First-principles data

We ran PBEsol+DMFT on AlVTa₂O₈ (#82) and found that its largest persistent d-electron local moment in the paramagnet is 1.929 μ_B and its largest unscreened (instantaneous) d-shell local moment is 2.134 μ_B. When C16H10ZnN4O2 (P-1) (at 4 GPa) is calculated with HSE06+D3, the calculated smallest direct gap is 3.237 eV. We ran MACE-MPA-0 (machine-learned potential) on Mn5Ga3 (I4/mcm) and found that its formation energy per atom is -0.03 eV/atom. When Mo₂W₂S₅Te₃ (#156) is calculated with HSE06 hybrid DFT (remark: doubtful: it includes the strain energy of another functional's geometry), the formation energy per atom is -0.60 eV/atom. When WSn₂ (#70) is calculated with r2SCAN+rVV10 (remark: doubtful: the average over energy may be far from the value at the Fermi level itself, and can even change the other way), the density of states N(E) averaged over approximately EF ± 0.4 eV is 0.402 states/eV per atom. We ran GGA-PBEsol on V₂Fe₂PtNi₃ (#107) and found that its bulk modulus B0 is 223 GPa. We ran HSE06 hybrid DFT on NiPd₂Fe (#123) (+2% biaxial strain parallel to (001), zero out-of-plane strain) and found that its magnetic moment per atom is 1.31 Bohr magnetons per atom. We ran GGA-PBEsol on Ti₄Co₃IrP₄ (#215) (constrained to the Ti₄Co₃IrAs₄ lattice) and found that its E_onset (α = 10 μm⁻¹) is 1.918 eV, its reflectivity R(λ = 589 nm) is 57.64 %, its refractive index at a wavelength of 589 nm is 6.866, its refractive index at a wavelength of 193 nm is 1.701 and its extinction coefficient k at 193 nm is 2.173. When ThZrTiO6 (Cm) (+1.6% uniaxial strain along [100]) is calculated with GGA-PBEsol, the calculated smallest direct gap is 3.397 eV. We ran MACE-MPA-0 (machine-learned potential) on ReMn2Ga (Fm-3m) and found that its softest optical mode frequency at q = 0 (negative if unstable) is 163.0 cm-1. We ran TPSS on Li₁₄P₂N₆O₃ (#147) ((0001)-plane biaxial strain: +2.4%) and found that its conduction-band effective mass is 0.59 mₑ. When wolframite indium orthotantalate is calculated with CAM-B3LYP, the calculated smallest direct gap is 8.644 eV. When CsIBr (#8) is calculated with GGA-PBEsol, the length of lattice vector a is 20.22 Å, the unit-cell parameter b is 6.953 Å, the lattice parameter c is 9.392 Å, the crystallographic density Dx is 3.789 g/cm³, the mean nearest-neighbor separation is 3.120 Å and the cell angle beta (conventional cell) is 115.6 °. When La₂AgAuO₄ (#2) (+1% uniaxial deformation along [010]) is calculated with GGA-PBEsol, the strain energy per atom is 0.435 meV atom⁻¹ and the uniaxial stress (tension positive) is 0.835 GPa. When Na₂InBO₄ (#82) is calculated with PBEsol+D3, the calculated smallest direct gap is 2.780 eV. When FeCo₅Cd₂ (#139) is calculated with MACE-MPA-0 (machine-learned potential), the volume per atom is 13.5 Å^3/atom.